Computed values

| compound | symmetry | case | theory | remark | calculated electronic band gap [eV] | lab value |
|---|---|---|---|---|---|---|
| Pd2Se3 | Cmcm, orthorhombic | - | r²SCAN+D3(BJ) | - | 0.33 | - |
| CdBe3Te4 | I-42m, tetragonal | - | HSE06 | - | 2.74 | - |
| RuPt4Pd | P4/mmm, tetragonal | (110) surface plane, 7.7 Å thick film | PBEsol | - | 0.00 | - |
| Sn3CdTe4 | Cmmm, orthorhombic | - | LDA | - | 0.00 | Sn3CdTe4 (rock salt, Fm-3m): optical gap = 0.8 eV (film, direct, optical transmittance) |
| Sc4TiO4Se4 | C2/m | (100) surface, 6.6 Å film | HSE06 | - | 0.00 | - |
| TaWReS6 | Cm, monoclinic | sheet, 2-layer slab | HSE12s+SOC | - | 1.26 | - |
| ZnAuAg3 | Cm, monoclinic | - | HSE06 | - | 0.00 | - |
| Ag8Zn2Ga | C2/m, monoclinic | (110) surface plane, 7.8 Å thick film | HSEsol | - | 0.00 | - |
| ZrTi5Fe4Cu2 | I4/mmm, tetragonal | - | MS2 | - | 0.00 | - |
| NaFeGe2O6 pyroxene | - | (110) surface plane, 13.1 Å thick film | r2SCAN | not the ground state | 1.73 | - |
| Mg2HgZnSe4 | Cm, monoclinic | - | N12 | - | 0.64 | - |
| Li2MgZrSe2S2 | P2/m | - | TASK | - | 1.33 | - |